First-principles data

low-density a-InGaZnO₄ (ρ = 5.24 g/cm³), O atom (bonded to 2 In and 1 Ga; 3.12 Å from the defect) at an O vacancy (charge 0; the missing O was bonded to 1 Ga and 2 Zn; nearest metals Zn at 1.4 Å, Zn at 1.6 Å, Ga at 1.6 Å, Zn at 3.5 Å and Ga at 3.6 Å) | r2SCAN (remark: such values missed their lab check; a learned potential made the glass) | quadrupole coupling C_Q of ¹⁷O 4.74 MHz | field-gradient asymmetry η 0.46